First-principles data

* TiNb₂Al (F4̄3m): r²SCAN G 42.6 GPa, tensile modulus 117 GPa